DFT results

## elementary step AlCl₃(ads) + CuCl(ads) → AlCl₄(ads) + Cu(ads) on θ-CuAl₂(101) (Al/Cu termination)
rev-vdW-DF2 results
length of the breaking Cu-Cl bond in the transition state: 2.72 angstrom
TS Al···Cl distance (bond formation): 2.56 angstrom
abs(ν_imag) at the TS, rigid slab: 30 cm⁻¹
net QTAIM charge on the adsorbate in the transition state: -2.01 e
ZPE correction to the forward barrier: -0.01 eV